Calculated properties

- clean Si-Co-Si trilayer-terminated CoSi₂(111), surface Co atom (bonded to 7 Si, and to C of the adsorbate; 0.2 Å below the adsorbate-free surface's top heavy atom) beside intact adsorbed Mo(CO)6, adsorbed at a surface density of 0.91 × 10¹⁴ per cm²: r2SCAN+rVV10 (remark: at best metastable, as a reacted form is lower) shortest bond length Co-Si 2.30 Å, longest bond length Co-Si 2.67 Å, bond length Co-C (to the adsorbate) 1.77 Å